compound & symmetry & case & method & result \\
\hline
triclinic HfZr2S3Te3 & P1 & two-dimensional (2D) nanosheet, number of layers: 1 & rVV10 & cleavage energy Ecl 0.38 J/m² \\
orthorhombic Fe3CoPtNi3 & Fmmm & neutral iron vacancy (V_Fe) (next to 2 Co, 2 Fe, 6 Ni and 2 Pt), 32-atom host supercell & DFT-HSE06 & average DOS within approximately ±0.4 eV of the Fermi level 0.244 states/eV per atom; degree of spin polarisation around EF -25.58 %; M_tot per cell 53.45 μB; max. atomic spin moment ms 3.413 μB \\